| Crystal | Symmetry | Functional | Elastic Debye temperature [K] |
|---|---|---|---|
| AsBi$_2$Cl$_3$Pb$_2$Sr$_2$ | Cm, no. 8 | PET-MAD-S 1.6 (machine-learned potential) | 135.9 |